First-principles data

With DFT (PBEsol), we obtain for the (010) surface of TiAl2 in Cmmm (12.1 Å film) a work function Φ of 4.33 eV.